First-principles data

- hexagonal lanthanum sesquioxide, substitutional silicon impurity at the lanthanum site, charge -1, Cs symmetry, local vibrational mode: the highest of 2, mainly a stretch of O-Si: r²SCAN (remark: its lab check passed, but had no case like this; the structure may be metastable in r2SCAN) isotope shift of the harmonic wavenumber (³⁰Si in place of ²⁸Si at the defect's Si) -6.4 cm-1, isotope shift of the harmonic wavenumber (¹⁸O in place of ¹⁶O at an O 1.73 Å from the defect's Si) -22.6 cm-1
- rock salt magnesium monoxide, complex of a substitutional aluminum impurity at the magnesium site and a substitutional boron impurity at the magnesium site, in its lowest form at each charge: HSE06 (remark: not checked against measurements) change in formation energy at a hydrostatic volume change of -1.5% (charge +2, Fermi level at the valence band top) -5 meV, change in formation energy at a hydrostatic volume change of +1.5% (charge +2, Fermi level at the valence band top) -1 meV, change in formation energy at -2% biaxial strain in the (001) plane in the most favourable orientation (charge +2, Fermi level at the valence band top) 21 meV, change in formation energy at +2% biaxial strain in the (001) plane in the most favourable orientation (charge +2, Fermi level at the valence band top) 2 meV, change in formation energy at -1% strain under uniaxial stress along [110] in the most favourable orientation (charge +2, Fermi level at the valence band top) 20 meV, change in formation energy at +1% strain under uniaxial stress along [110] in the most favourable orientation (charge +2, Fermi level at the valence band top) 60 meV
- trigonal Al3Ni2 [P-3m1], freestanding nanowire (growth direction [0001], diameter 0.42 nm), 5 atoms per repeat, as Al3Ni2, 300 K, current along the wire: PBEsol on rescaled r²SCAN geometries (remark: not checked against measurements; run without spin, though it may be magnetic) ballistic conductance 2.50 G₀, ballistic conductance per cross-sectional area 1.39 ×10¹⁵ S/m², ratio to the bulk's ballistic conductance per area 3.02, ratio to the bulk's conductivity (at the same constant relaxation time) 2.06
- O vacancy with added H near the interface of SiO2 on the polar faces of 4H-SiC (model 3), 0.8 Å into the amorphous SiO2 from interface 1, the Si face, (0001), of 4H-SiC against SiO2: HSE06 (remark: one site in one model; shallow levels aren't counted; its depth differs with its charge) stable charge with the Fermi level at the VBM of 4H-SiC 1 e, stable charge with the Fermi level at the CBM of 4H-SiC -1 e